DFT results

Se substituting for Sb (site 1 of 4) in Ga3AlSb4 (P3m1) (1 in 16) was studied in PBEsol (remark: doubtful: it includes the strain energy of another functional's geometry), where its substitutional energy equals -0.09 eV. Substitutional Ti on the Sn site (TiSn) (next to 6 S) in Sn2S3Se (P3m1, #156) (doped at 1 in 8, biaxially strained by +1% in the (0001) plane) was studied in SevenNet-0+D3(BJ) (machine-learned potential), where its substitutional energy equals -2.49 eV. Ge substituting for P (site 3 of 3) in Ga4Al2P3As3 (P3m1) (1 in 9) was studied in PBEsol+D3(BJ), where its substitutional energy equals 1.56 eV. Within LAK, substitutional Cd on the Al site (CdAl) in zincblende AlN (sublattice concentration 1/27) (remark: doubtful: it includes the strain energy of another functional's geometry) is found to have a substitutional energy of 6.42 eV. Substitutional Si on the In site (SiIn) in InAlN2 (P3m1, #156) (sublattice concentration 1/9) was studied in PBE (remark: doubtful), where its substitutional energy equals -2.30 eV. Substitutional Ge on the Ga site (GeGa) in In2GaSb3 (Cm, #8) (sublattice concentration 1/5) was studied in SevenNet-0+D3(BJ) (machine-learned potential), where its substitutional energy equals 0.57 eV. Within SevenNet-0 (machine-learned potential), substitutional Sb on the Te site (SbTe) in HfSTe (P3m1, #156) (sublattice concentration 1/9) (remark: doubtful: it includes the strain energy of another functional's geometry) is found to have a substitutional energy of 1.26 eV. Within PET-MAD-S 1.6 (machine-learned potential), substitutional Pb on the Cu site (PbCu) in CaCuP (P63/mmc, #194) (sublattice concentration 1/8) is found to have a substitutional energy of 2.53 eV. Within LDA, substitutional Li on the Mg site (LiMg) in Mg2ZnO3 (P-3m1, #164) (biaxially strained by +1.2% in the (0001) plane ({111} in cubic notation), substituted fraction 1/8) is found to have a substitutional energy of 3.26 eV. Within PBE, Ga substituting for Si (site 2 of 3) in WSiC2 (P3m1) (1 in 12) is found to have a substitutional energy of 1.08 eV. In substituting for Ge in GeCu2O4 (Fddd) (1 in 4) was studied in PBE+D3 (remark: doubtful: it includes the strain energy of another functional's geometry), where its substitutional energy equals 0.64 eV. In substituting for Ru in 4H-BaRuO3 (P63/mmc) (1 in 8) was studied in r2SCAN (remark: doubtful: it includes the strain energy of another functional's geometry), where its substitutional energy equals -0.74 eV.